{"compound": "hydrogen interstitial in a-InGaZnO4", "system": "mean for O sites in In2Ga2 coordination", "method": "r²SCAN", "remark": "a learned potential made the glass; not checked against measurements", "energy offset from the mean O site, q = +1 [eV]": 0.36}
{"compound": "interstitial H in amorphous In-Zn-O with an In/Zn atomic ratio of 5/1", "system": "mean for O sites in In2Zn2 coordination", "method": "r²SCAN", "remark": "a learned potential made the glass; not checked against measurements", "energy offset from the mean O site, q = +1 [eV]": 0.02}
{"compound": "O-vacancy defect in a-In-Ga-Zn-O of metal composition In:Ga:Zn = 2:3:1 (atomic)", "system": "mean for oxygen sites bound to 4 In", "method": "r²SCAN", "remark": "a learned potential made the glass; not checked against measurements", "energy offset from the mean O site, q = +2 [eV]": 0.12}
{"compound": "an O vacancy in amorphous In-Ga-Zn oxide (In:Ga:Zn = 4:2:3)", "system": "mean over O sites bonded to 2 In + 2 Ga", "method": "r²SCAN", "remark": "a learned potential made the glass; not checked against measurements", "energy offset from the mean O site, q = +2 [eV]": -0.45}
{"compound": "interstitial H in a non-crystalline In-Ga-Zn mixed oxide (In:Ga:Zn = 1:1:2 by moles of metal)", "system": "average for O sites with 1 In, 2 Ga and 1 Zn nearest neighbors", "method": "r²SCAN", "remark": "a learned potential made the glass; not checked against measurements", "energy offset from the mean O site, q = +1 [eV]": 0.30}